Computed values

Calculations on PtGeSe4 (C2/m) with r²SCAN+rVV10 yield a K/G of 1.55, a longitudinal speed of sound of 3.38 km/s, a shear-wave speed c_s of 1.99 km/s, a v_m of 2.20 km/s, a Debye characteristic temperature of 233 K and a minimum lattice thermal conductivity of 0.52 W/mK.

With r²SCAN+rVV10, we obtain for C₁₀H₁₆Ag₂Br₄N₄ (P2₁/c, monoclinic) a K/G of 2.92, a longitudinal speed of sound of 2.92 km/s, a shear-wave speed c_s of 1.41 km/s, a v_m of 1.59 km/s, a Debye characteristic temperature of 206 K and a minimum lattice thermal conductivity of 0.61 W/mK.